We ran r2SCANh on BCN in Cmc2₁, #36 and found that its computed band-gap energy is 1.3 eV. We ran r2SCAN on OsZn₅ in P6₃/mmc, #194 and found that its V/N is 14 Å^3/atom. When CuV₄S₈ in F4̄3m, #216 is calculated with r2SCAN, the D_calc is 3.84 g/cm3, the formation energy with respect to competing phases is 6 meV/atom, the cohesive energy of the solid is 4.58 eV/atom and the total density of states (TDOS) at EF is 0.67 per eV per atom. When RbHg₂F₃ in P4/mmm, #123 is calculated with HSE06, the V/N is 22 Å^3/atom. When WRe2B in Pnma (no spin) is calculated with r2SCAN, the bulk modulus B0 is 373 GPa. When Ga₂Te₅ (digallium pentatelluride) in I4/m, #87 is calculated with r2SCAN, the bulk modulus B0 is 19 GPa. We ran r2SCAN+U on Nd₂MnPdO₆ in P2₁/c, #14 and found that its D_calc is 7.35 g/cm3 and its formation energy with respect to competing phases is 51 meV/atom. When RbCdF₃ (rubidium trifluorocadmate) in Pm3̄m, #221 is calculated with HSE06, the computed minimum direct energy gap is 7.11 eV. We ran r2SCAN+rVV10 on RbAgPa2Se6 in P-31m and found that its D_calc is 5.55 g/cm3, its formation energy with respect to competing phases is 24 meV/atom and its cohesive energy of the solid is 4.71 eV/atom. When Rh₈Hg₃Zn₂Sn₃ in Pm3̄m, #221 is calculated with r2SCAN, the D_calc is 12.50 g/cm3, the cohesive energy of the solid is 3.88 eV/atom and the total density of states (TDOS) at EF is 0.21 per eV per atom. We ran r2SCAN on Fe₃IrN in Pm3̄m, #221 and found that its V/N is 11 Å^3/atom. When Rb₄Tl₄SrO₅ in I4/mmm, #139 is calculated with r2SCAN+rVV10, the formation enthalpy is -1.2 eV/atom. We ran HSE06 on Ba₂SrWO₆ in R3̄, #148 and found that its computed minimum direct energy gap is 4.47 eV. We ran PBE on Pb₄O(PO₄)₂ in C2, #5 and found that its formation enthalpy is -1.8 eV/atom. When Rb₂TlLu(PO₄)₂ in P3̄m1, #164 is calculated with r2SCAN, the D_calc is 5.51 g/cm3, the formation energy with respect to competing phases is 20 meV/atom and the cohesive energy of the solid is 5.27 eV/atom. We ran r2SCAN on W₉H₁₁ in R3̄m, #166 and found that its V/N is 8 Å^3/atom. When WRe2OsN in P63mc is calculated with r2SCAN, the shear modulus G is 227 GPa and the E is 573 GPa. We ran r2SCAN+U linear response on Rb₂FeCl₄ in I4/mmm, #139 (transition: Néel) and found that its T_N^MFA (linear response) is 143 K, its linear-response Curie–Weiss temperature ΘCW is -150 K and its linear-response magnon bandwidth W is 19 meV. When NaLaVO₄ in P4/nmm, #129 is calculated with r2SCAN+U, the largest site-resolved magnetic moment is 0.69 Bohr magnetons, the magnetisation μ0M is 0.00 T and the energy change from FM to the most stable non-FM ordering is -54 meV per magnetic atom. We ran r2SCAN on LiMo₃Se₃ (lithium molybdenum selenide) in P6₃/m, #176 and found that its D_calc is 5.65 g/cm3 and its cohesive energy of the solid is 4.42 eV/atom. We ran PBE on V₅SnC₃H in Pmn2₁, #31 and found that its bulk modulus B0 is 200 GPa. We ran r2SCAN on CsCuTe in Pnma, #62 and found that its formation enthalpy is -0.7 eV/atom. We ran r2SCAN+rVV10 on TlScZr₂S₆ in P6₃/mcm, #193 and found that its formation enthalpy is -1.7 eV/atom. We ran r2SCAN on EuPdSn₂ in Cmcm, #63 and found that its V/N is 24 Å^3/atom. We ran HSE06 on PrSeS in P2₁/c, #14 (remark: 4f levels left out) and found that its computed minimum direct energy gap is 1.42 eV. We ran r2SCAN on CeIr₄B₄ in P4₂/n, #86 and found that its unsigned degree of spin polarisation at EF is 57 %. When K₃As₇ in P1, #1 is calculated with r2SCAN+rVV10, the magnetic moment per atom is 0.0 μB per atom. We ran r2SCAN+rVV10 on LiNbO3-type zinc metatitanate in R3c, #161 and found that its formation enthalpy is -2.7 eV/atom. As measured, ZnTiO3 (R-3) has a formation enthalpy of -309.1 kcal/mol (298 K). We ran r2SCAN on UW3B6 in P-6m2 (remark: the magnetic order is undecided) and found that its magnetic moment per atom is 0.1 μB per atom. When LaAgAu in Cmcm, #63 is calculated with r2SCAN, the formation enthalpy is -0.6 eV/atom. We ran r2SCAN on Ti₆SnBSb in P6̄, #174 (NSP calculation) and found that its shear modulus G is 81 GPa and its E is 202 GPa. We ran r2SCAN+rVV10 on Bi₂ZnTe₄ in R3m, #160 and found that its V/N is 34 Å^3/atom.